Relaxed structures from a DFT study of interstitial F at the Ga core of the 90° Shockley partial in GaAs (F-43m)

They can include metastable forms and reference structures, such as a clean host or a free molecule. Learned potentials proposed many of the starting structures, and made any amorphous part.

The defect in the dipole's cell (As288FGa288, charge -1), relaxed in r2SCAN:
577
Lattice="19.6274 -19.6999 0.0151 21.968 19.6999 -0.0305 0 0 16.0337" pbc="T T T"
As 20.42 -16.829 0.011
Ga 22.706 -15.994 0.014
As 15.67 -13.538 0.008
As 22.614 -13.537 0.01
Ga 17.989 -12.716 0.011
Ga 24.894 -12.672 0.004
As 10.973 -10.268 0.017
As 17.963 -10.256 0.009
As 24.874 -10.231 0.004
Ga 20.282 -9.438 0.008
As 20.321 -6.981 0.009
As 27.201 -6.983 0.004
Ga 15.699 -6.159 0.001
Ga 22.638 -6.153 0.006
Ga 29.505 -6.188 0.018
Ga 8.585 -6.131 0.016
As 8.489 -3.674 0.021
As 15.841 -3.698 -0.003
As 22.756 -3.699 0.01
As 29.552 -3.746 0.016
Ga 3.803 -2.868 0.014
Ga 18.206 -2.876 0.002
Ga 25.073 -2.859 -0.003
As 18.562 -0.432 0.001
As 25.39 -0.419 -0.002
Ga 1.109 0.413 0.027
Ga 20.882 0.418 -0.007
As 28.138 2.815 -0.004
As 35.436 2.813 -0.003
As 21.154 2.868 -0.001
Ga 30.546 3.565 0.046
Ga 23.49 3.7 -0.001
Ga 37.737 3.702 -0.017
Ga 16.684 3.77 -0.008
As 30.59 6.071 0.015
As 16.723 6.194 -0.002
As 23.588 6.157 -0.001
Ga 32.923 6.933 -0.012
Ga 19.021 6.995 -0.006
Ga 25.919 6.971 0.004
As 19.026 9.437 -0.005
As 25.946 9.433 -0.003
Ga 14.428 10.207 0.014
Ga 28.273 10.25 0.004
Ga 21.325 10.262 -0.01
As 14.404 12.64 0.044
As 21.28 12.715 -0.017
As 28.239 12.715 -0.009
Ga 16.687 13.464 -0.018
Ga 23.581 13.539 -0.016
As 23.471 15.994 -0.025
Ga 18.849 16.791 -0.022
As 3.449 -0.416 0.086
Ga 7.792 0.393 0.054
Ga 14.497 0.667 0.105
Ga 31.861 -3.031 0.167
F 12.698 0.291 0.497
As 32.377 -0.641 0.627
Ga 11.107 0.599 1.594
As 34.681 -0.617 1.711
Ga 12.169 -6.064 1.948
As 12.227 -3.571 1.865
As 28.713 -0.458 1.944
As 10.927 3.004 1.922
As 16.976 -16.822 2.007
Ga 19.274 -15.988 2.017
As 19.163 -13.535 2.013
As 26.034 -13.501 1.995
Ga 14.457 -12.758 2.013
Ga 21.466 -12.714 2.013
As 14.458 -10.271 2.009
As 21.435 -10.26 2.01
As 28.301 -10.251 1.991
Ga 30.613 -9.504 2
Ga 9.812 -9.403 2.025
Ga 16.793 -9.445 2.015
Ga 23.736 -9.429 2.011
As 30.606 -7.083 2.004
As 16.836 -6.974 2.021
As 23.768 -6.979 2.009
As 9.821 -6.906 2.016
Ga 19.175 -6.162 2.015
Ga 26.074 -6.163 2.004
As 5.017 -3.674 2.027
As 19.304 -3.701 2.023
As 26.165 -3.713 2.002
Ga 35.099 -3.028 1.982
Ga 21.643 -2.864 2.013
Ga 28.473 -2.915 2.014
Ga 14.675 -2.841 1.971
As 21.94 -0.414 2.021
Ga 24.276 0.428 1.986
Ga 39.3 0.427 1.98
As 4.222 2.873 2.006
As 17.731 2.866 2.003
As 24.628 2.873 2.008
Ga 34.136 3.554 1.991
Ga 20.04 3.698 2.007
Ga 27.008 3.669 2.005
Ga 6.471 3.761 1.971
Ga 13.221 3.782 1.994
As 27.083 6.14 2.009
As 34.089 6.061 1.987
As 13.259 6.209 1.993
As 20.135 6.152 2.002
Ga 29.436 6.927 2.024
Ga 8.688 7.023 1.952
Ga 15.569 6.97 2.004
Ga 22.446 6.984 2.003
As 15.577 9.404 2.012
As 22.474 9.441 1.998
As 29.46 9.421 2.007
Ga 17.87 10.231 2.001
Ga 24.788 10.268 1.999
As 17.832 12.675 1.995
As 24.758 12.729 1.993
Ga 20.116 13.515 1.99
Ga 27.075 13.563 1.998
As 20.011 15.966 1.978
Ga 22.285 16.809 1.98
As 21.978 19.267 1.994
Ga 32.894 -6.306 2.092
Ga 7.331 -2.796 2.065
As 15.27 -0.429 2.096
Ga 4.625 0.425 2.085
Ga 17.566 0.408 2.053
As 31.689 2.745 2.099
As 32.855 -3.883 2.193
As 7.006 -0.341 2.23
Ga 30.987 0.361 2.367
As 11.743 -0.397 3.747
Ga 35.697 0.398 3.831
Ga 11.158 -2.802 3.936
As 38.088 -0.435 3.903
Ga 27.651 0.387 3.939
As 20.429 -16.826 4.021
Ga 22.716 -15.993 4.029
As 15.667 -13.55 4.012
As 22.609 -13.544 4.019
Ga 17.988 -12.725 4.015
Ga 24.898 -12.717 4.016
As 10.976 -10.27 4.024
As 17.966 -10.265 4.014
As 24.86 -10.273 4.012
Ga 27.155 -9.471 4.002
Ga 13.297 -9.398 4.005
Ga 20.284 -9.445 4.014
As 20.326 -6.988 4.013
As 27.156 -7.042 4.008
As 13.317 -6.904 3.988
Ga 29.468 -6.331 4.008
Ga 22.641 -6.156 4.012
Ga 15.675 -6.12 4.021
Ga 8.665 -6.018 4.028
As 29.452 -3.92 4
As 36.236 -3.771 4.004
As 22.761 -3.702 4.012
As 15.772 -3.649 4.031
As 8.679 -3.506 4.036
Ga 3.78 -2.882 4.022
Ga 18.163 -2.862 4.024
Ga 25.079 -2.874 4.005
As 3.435 -0.427 4.035
As 25.34 -0.422 4.003
Ga 1.122 0.419 4.008
Ga 14.054 0.431 4.031
As 28.144 2.821 4.031
As 35.409 2.844 3.976
As 14.293 2.881 3.98
As 21.156 2.871 4.015
As 7.555 3.003 4.003
Ga 16.602 3.684 4.003
Ga 23.491 3.706 4.009
Ga 37.741 3.688 3.971
Ga 9.821 3.841 3.972
As 16.684 6.131 4.006
As 23.596 6.167 4.008
As 9.833 6.258 3.955
Ga 32.933 6.932 4
Ga 12.135 7.014 4.001
Ga 18.988 6.958 4.005
Ga 25.929 6.989 4.006
As 12.129 9.437 4.005
As 19.013 9.407 4.002
As 25.967 9.458 4.002
Ga 14.441 10.186 4.025
Ga 21.311 10.245 4.002
Ga 28.3 10.294 4.003
As 21.273 12.698 3.995
As 28.3 12.78 3.996
Ga 16.689 13.481 4.002
Ga 23.572 13.527 3.995
As 23.456 15.98 3.987
Ga 18.85 16.813 3.968
As 18.534 -0.419 4.104
Ga 20.871 0.421 4.053
Ga 30.57 3.591 4.102
As 30.592 6.085 4.056
As 14.427 12.609 4.052
Ga 31.671 -3.057 4.193
Ga 8.062 0.618 4.317
As 31.147 -0.652 4.689
Ga 10.287 0.608 5.404
As 28.879 -0.621 5.794
As 34.806 -0.485 5.876
Ga 39.236 0.411 5.931
As 10.929 2.935 5.925
As 16.947 -16.831 6.013
Ga 19.256 -16.003 6.022
As 19.151 -13.546 6.023
As 26.034 -13.499 6.034
Ga 14.499 -12.712 6.017
Ga 21.457 -12.725 6.025
As 21.427 -10.269 6.021
As 14.479 -10.24 6.007
As 28.302 -10.249 6.009
Ga 30.609 -9.481 6.028
Ga 9.814 -9.403 6.028
Ga 16.81 -9.431 6.016
Ga 23.728 -9.441 6.015
As 30.603 -7.056 6.035
As 16.852 -6.969 6.01
As 23.757 -6.993 6.017
As 9.822 -6.908 6.031
Ga 19.188 -6.159 6.017
Ga 26.064 -6.196 6.016
Ga 12.169 -6.067 6.016
As 26.132 -3.753 6.018
As 4.995 -3.704 6.018
As 19.32 -3.704 6.015
As 12.222 -3.577 6.022
Ga 28.437 -3.024 5.993
Ga 21.661 -2.868 6.02
Ga 35.078 -2.947 5.989
Ga 7.296 -2.815 6.027
As 21.995 -0.422 6.034
Ga 24.315 0.433 6.026
As 4.22 2.878 6.022
As 17.698 2.859 6.018
As 24.624 2.88 6.018
Ga 13.218 3.728 5.991
Ga 20.021 3.685 6.014
Ga 26.986 3.691 6.01
Ga 34.226 3.673 6.021
Ga 6.479 3.762 6.034
As 20.124 6.143 6.012
As 34.149 6.142 6.002
As 13.252 6.17 5.996
As 27.078 6.156 6.015
Ga 15.559 6.949 6.012
Ga 8.694 7.02 5.98
Ga 22.439 6.973 6.011
Ga 29.422 6.968 6.032
As 15.58 9.382 6.021
As 22.469 9.431 6.007
As 29.453 9.447 6.014
Ga 17.87 10.219 6.005
Ga 24.785 10.254 6.006
As 17.84 12.663 5.996
As 24.75 12.713 5.999
Ga 20.116 13.525 5.994
Ga 27.064 13.541 5.997
As 20.006 15.982 5.979
Ga 22.284 16.823 5.987
As 21.968 19.281 5.971
Ga 32.903 -6.302 6.062
As 32.871 -3.876 6.117
Ga 14.633 -2.788 6.056
As 6.742 -0.403 6.111
Ga 4.462 0.416 6.066
Ga 17.32 0.417 6.08
As 31.904 2.809 6.109
As 14.915 -0.334 6.183
Ga 32.563 0.414 6.345
As 10.178 -0.389 7.686
Ga 10.805 -2.781 7.927
Ga 35.902 0.359 7.88
Ga 9.858 3.783 7.946
As 20.418 -16.828 8.03
Ga 22.705 -15.995 8.034
As 15.669 -13.541 8.026
As 22.613 -13.538 8.029
Ga 17.988 -12.718 8.029
Ga 24.893 -12.674 8.025
As 10.979 -10.257 8.035
As 17.965 -10.256 8.024
As 24.873 -10.233 8.022
Ga 13.31 -9.423 8.017
Ga 20.285 -9.438 8.026
Ga 27.176 -9.424 8.014
As 20.328 -6.981 8.025
As 27.2 -6.983 8.024
As 13.353 -6.947 7.997
Ga 22.647 -6.152 8.026
Ga 29.508 -6.198 8.039
Ga 8.591 -6.123 8.037
Ga 15.702 -6.145 8.017
As 36.228 -3.793 7.982
As 8.496 -3.664 8.042
As 15.832 -3.686 8.009
As 22.777 -3.695 8.025
As 29.561 -3.749 8.033
Ga 3.804 -2.867 8.034
Ga 18.197 -2.872 8.022
Ga 25.104 -2.864 8.028
As 18.546 -0.429 8.016
As 25.522 -0.424 7.958
As 38.216 -0.443 7.966
Ga 1.1 0.413 8.04
Ga 20.879 0.416 8.02
Ga 27.917 0.408 7.959
As 35.431 2.809 8.005
As 7.619 2.883 8.011
As 21.151 2.866 8.02
As 28.192 2.854 7.988
As 14.357 2.998 8.011
Ga 23.488 3.699 8.024
Ga 37.735 3.696 8.002
Ga 16.642 3.751 8.018
As 30.6 6.109 8.025
As 9.832 6.213 7.973
As 16.711 6.182 8.021
As 23.587 6.157 8.019
Ga 32.938 6.949 8.011
Ga 12.129 6.994 7.999
Ga 19.007 6.991 8.015
Ga 25.921 6.968 8.024
As 12.126 9.421 8.01
As 19.023 9.436 8.015
As 25.948 9.431 8.016
Ga 14.436 10.183 8.021
Ga 21.321 10.263 8.009
Ga 28.273 10.254 8.023
As 14.418 12.607 8.04
As 21.279 12.716 8.002
As 28.243 12.721 8.01
Ga 16.688 13.467 7.992
Ga 23.58 13.541 8.003
As 23.47 15.996 7.993
Ga 18.846 16.796 7.985
As 3.443 -0.416 8.101
Ga 7.887 0.402 8.098
Ga 30.594 3.622 8.068
Ga 31.879 -3.032 8.171
Ga 13.873 0.617 8.279
As 32.405 -0.637 8.559
Ga 11.639 0.616 9.349
As 34.696 -0.619 9.759
As 12.237 -3.566 9.879
As 10.965 2.938 9.926
As 16.964 -16.826 10.027
Ga 19.264 -15.99 10.034
As 19.16 -13.536 10.031
As 26.037 -13.5 10.013
Ga 14.458 -12.757 10.033
Ga 21.463 -12.713 10.031
As 14.462 -10.269 10.028
As 21.437 -10.258 10.028
As 28.298 -10.248 10.014
Ga 30.603 -9.485 10.027
Ga 9.816 -9.398 10.045
Ga 16.796 -9.443 10.03
Ga 23.74 -9.423 10.03
As 30.597 -7.061 10.041
As 16.844 -6.974 10.031
As 23.778 -6.973 10.03
As 9.826 -6.901 10.035
Ga 19.183 -6.16 10.03
Ga 26.085 -6.151 10.029
Ga 12.174 -6.054 9.966
As 5.02 -3.672 10.045
As 19.322 -3.7 10.031
As 26.193 -3.701 10.034
Ga 35.092 -3.034 9.999
Ga 21.667 -2.861 10.03
Ga 14.682 -2.815 9.991
As 28.79 -0.456 10.04
As 15.217 -0.405 10.046
As 22.029 -0.416 10.006
Ga 17.509 0.41 10.038
Ga 24.402 0.413 9.999
Ga 39.267 0.418 9.99
As 4.226 2.874 10.022
As 17.724 2.865 10.018
As 24.655 2.867 10.014
Ga 34.128 3.546 10.01
Ga 20.032 3.698 10.023
Ga 27.032 3.651 10.035
Ga 6.477 3.76 9.986
Ga 13.206 3.831 9.981
As 27.096 6.129 10.02
As 34.096 6.058 10.005
As 13.269 6.245 10.019
As 20.132 6.152 10.019
Ga 29.443 6.934 10.048
Ga 8.692 7.024 9.971
Ga 15.576 6.987 10.024
Ga 22.444 6.984 10.021
As 15.581 9.417 10.035
As 22.473 9.442 10.015
As 29.463 9.426 10.025
Ga 17.869 10.244 10.018
Ga 24.789 10.268 10.017
As 17.827 12.688 10.013
As 24.759 12.729 10.01
Ga 20.111 13.523 10.006
Ga 27.075 13.565 10.017
As 20.001 15.972 9.993
Ga 22.276 16.812 9.994
As 21.954 19.268 9.997
Ga 32.905 -6.346 10.074
Ga 28.511 -2.907 10.052
Ga 7.337 -2.793 10.088
Ga 4.632 0.426 10.092
As 31.69 2.767 10.095
As 32.875 -3.951 10.159
As 7.016 -0.339 10.238
Ga 31.066 0.363 10.313
As 11.755 -0.35 11.692
Ga 11.187 -2.746 11.939
As 38.1 -0.433 11.943
Ga 35.683 0.358 11.896
Ga 9.845 3.814 11.948
As 20.425 -16.824 12.035
Ga 22.713 -15.988 12.04
As 15.662 -13.56 12.031
As 22.612 -13.537 12.034
Ga 17.982 -12.728 12.033
Ga 24.901 -12.703 12.029
As 10.979 -10.273 12.041
As 17.966 -10.266 12.031
As 24.872 -10.256 12.031
Ga 13.297 -9.396 12.024
Ga 20.285 -9.442 12.032
Ga 27.167 -9.437 12.022
As 20.333 -6.985 12.031
As 27.184 -7.001 12.033
As 13.319 -6.901 12.005
Ga 29.485 -6.218 12.043
Ga 15.681 -6.129 12.03
Ga 22.65 -6.147 12.033
Ga 8.67 -6.006 12.045
As 36.228 -3.76 12.032
As 15.788 -3.663 12.029
As 22.786 -3.694 12.031
Ga 3.773 -2.881 12.035
Ga 18.177 -2.867 12.029
Ga 25.11 -2.858 12.047
As 3.42 -0.427 12.032
As 18.591 -0.428 12.04
As 25.444 -0.418 12.039
Ga 1.106 0.419 12.011
Ga 14.065 0.414 12.018
Ga 20.922 0.417 12.022
As 35.387 2.817 12.001
As 14.296 2.876 11.962
As 21.172 2.87 12.018
As 7.565 3.002 12.015
Ga 16.596 3.687 12.013
Ga 23.509 3.698 12.021
Ga 37.715 3.674 11.993
As 16.686 6.138 12.024
As 9.84 6.242 11.965
As 23.605 6.162 12.017
Ga 32.936 6.926 12.02
Ga 12.131 7.028 12.018
Ga 18.988 6.963 12.02
Ga 25.938 6.982 12.019
As 19.011 9.413 12.017
As 12.127 9.451 12.026
As 25.972 9.455 12.015
Ga 14.439 10.203 12.047
Ga 21.31 10.249 12.018
Ga 28.303 10.294 12.022
As 21.268 12.702 12.011
As 28.305 12.782 12.014
Ga 16.68 13.495 12.021
Ga 23.567 13.528 12.01
As 23.449 15.982 12.001
Ga 18.845 16.821 11.989
As 29.508 -3.793 12.072
As 8.697 -3.494 12.053
Ga 31.775 -2.986 12.132
As 32.285 -0.651 12.083
As 28.16 2.817 12.061
Ga 30.566 3.584 12.118
As 30.598 6.082 12.072
As 14.418 12.624 12.073
Ga 27.814 0.35 12.154
Ga 8.055 0.613 12.322
Ga 10.293 0.623 13.377
As 10.93 2.937 13.936
As 16.944 -16.835 14.031
Ga 19.251 -16.002 14.038
As 19.153 -13.543 14.04
As 26.034 -13.494 14.045
Ga 14.484 -12.727 14.033
Ga 21.459 -12.719 14.04
As 14.473 -10.25 14.023
As 21.433 -10.262 14.038
As 28.307 -10.245 14.022
Ga 30.608 -9.46 14.042
Ga 9.816 -9.403 14.043
Ga 16.805 -9.438 14.032
Ga 23.735 -9.425 14.032
As 16.85 -6.975 14.025
As 23.773 -6.975 14.038
As 9.825 -6.906 14.046
Ga 19.186 -6.162 14.032
Ga 26.081 -6.15 14.037
Ga 12.169 -6.053 14.03
As 4.99 -3.707 14.031
As 19.322 -3.705 14.026
As 12.225 -3.554 14.035
Ga 21.662 -2.867 14.029
Ga 35.087 -2.913 14.029
Ga 7.293 -2.822 14.031
As 34.828 -0.465 13.998
As 21.992 -0.421 14.033
Ga 17.465 0.412 14.027
Ga 24.315 0.422 14.024
Ga 39.255 0.407 13.955
As 4.217 2.881 14.031
As 17.721 2.865 14.018
As 24.632 2.874 14.032
Ga 34.189 3.627 14.04
Ga 13.218 3.721 13.954
Ga 20.04 3.691 14.019
Ga 26.997 3.692 14.038
Ga 6.476 3.767 14.036
As 20.134 6.147 14.022
As 34.135 6.111 14.023
As 13.255 6.165 14.006
As 27.079 6.157 14.032
Ga 8.696 7.02 13.98
Ga 15.558 6.96 14.026
Ga 22.448 6.974 14.021
As 15.574 9.397 14.046
As 22.471 9.431 14.019
As 29.457 9.44 14.033
Ga 17.868 10.224 14.02
Ga 24.786 10.252 14.019
As 17.834 12.667 14.013
As 24.748 12.711 14.012
Ga 20.112 13.527 14.013
Ga 27.061 13.538 14.011
As 20.002 15.981 13.999
Ga 22.28 16.822 14.005
As 21.982 19.282 13.993
As 30.606 -7.033 14.051
Ga 32.902 -6.26 14.088
As 32.871 -3.839 14.132
As 26.192 -3.708 14.051
Ga 14.66 -2.835 14.064
Ga 28.476 -2.805 14.054
As 29.089 -0.462 14.06
As 6.704 -0.414 14.091
As 15.11 -0.395 14.061
Ga 4.434 0.418 14.065
As 31.858 2.757 14.124
Ga 29.427 6.957 14.052
Ga 32.399 0.316 14.28
As 10.068 -0.41 15.688
Ga 10.796 -2.785 15.95
Ga 27.75 0.354 15.884
Ga 35.967 0.383 15.923
Ga 9.831 3.789 15.933
Ga 13.303 -9.43 16.03
Ga 27.176 -9.424 16.025
As 13.347 -6.95 16.01
As 36.232 -3.801 16.008
As 38.258 -0.444 16.007
As 7.597 2.88 16.02
As 14.376 3.054 16.008
As 9.825 6.217 15.982
Ga 12.129 6.982 16.006
As 12.129 9.411 16.016
